Crystal; Symmetry; Case; Theory; Remark; Result
Pd₃Si; No. 62; Ag at infinite dilution; r2SCAN meta-GGA; it replaces Pd; "heat of solution at saturation 0.49 eV; change of volume 2.7 Å³ per solute atom"
Ti₃Rh₂In₃; No. 189; Al at infinite dilution; r2SCAN meta-GGA; it replaces In; "heat of solution at saturation 0.76 eV; change of volume -4.7 Å³ per solute atom"
Cr3PdN; P-4m2; dilute Ca solute; r2SCAN meta-GGA; it replaces Cr; "heat of solution at saturation 1.86 eV; change of volume 12.7 Å³ per solute atom"
ZrTi₃N₄; No. 221; La at infinite dilution; r2SCAN meta-GGA; it replaces Ti; "heat of solution at saturation 2.28 eV; change of volume 15.5 Å³ per solute atom"
MoCoB; No. 62; Sb at infinite dilution; r2SCAN meta-GGA; it replaces Mo; "heat of solution at saturation 3.59 eV; change of volume 4.3 Å³ per solute atom"
B20 CoSi; -; Sc at infinite dilution; r2SCAN meta-GGA; it replaces Si; "heat of solution at saturation 1.88 eV; change of volume 8.7 Å³ per solute atom"
Cu2HgSnS4; I-42m; dilute Pd solute; r2SCAN meta-GGA; it replaces Hg; "heat of solution at saturation 1.21 eV; change of volume -10.4 Å³ per solute atom; solute moment 0.5 μB"
half-Heusler ZrNiBi; -; Cr at infinite dilution; r2SCAN meta-GGA; it replaces Bi; "heat of solution at saturation -0.82 eV; change of volume -5.3 Å³ per solute atom"